Simulation summary

Calculations on Ru3HfC (Pm-3m, No. 221) (+1.6% biaxial strain in the (110) plane) with SevenNet-l3i5 (machine-learned potential) yield a strain energy of 6.889 meV/atom and a mean in-plane stress (negative in compression) of 5.053 GPa.
Calculations on HgTe (F-43m, No. 216) (-1% biaxial strain in the (110) plane) with LAK yield a strain energy of 1.425 meV/atom and a mean in-plane stress (negative in compression) of -0.597 GPa.
With CHGNet 0.3.0 (machine-learned potential), we obtain for Sn8PtNi7 (P-3m1, No. 164) (-0.75% uniaxial strain along [1-100]) a strain energy of 0.053 meV/atom and a uniaxial stress (+ tensile, − compressive) of -0.118 GPa.
Calculations on AlIn5P5Sb (Pmm2, No. 25) (+2% uniaxial strain along [100], other dimensions held) with PBEsol yield a strain energy of 3.573 meV/atom and a uniaxial stress (+ tensile, − compressive) of 2.201 GPa.
With GFN1-xTB (tight binding), we obtain for Ga6NP5 (P3m1, No. 156) (-1% biaxial strain in the (0001) plane) a strain energy of 2.085 meV/atom and a mean in-plane stress (negative in compression) of -1.624 GPa.
Calculations on ordered Sc0.25Ga0.5Al0.25N (Pm, No. 6) (+2.25% shear strain between [100] and [010]) with PET-OMat-S (machine-learned potential) yield a strain energy of 1.560 meV/atom and a shear stress of 1.806 GPa.
Calculations on SnPb4S2Te3 (I4mm) (+0.8% biaxial strain in the (001) plane) with r²SCAN yield a strain energy of 1.457 meV/atom and a mean in-plane stress (negative in compression) of 0.926 GPa.
Calculations on minium (Pb3O4) (-2% biaxial strain in the (100) plane) with PBEsol yield a strain energy of 2.244 meV/atom and a mean in-plane stress (negative in compression) of -0.924 GPa.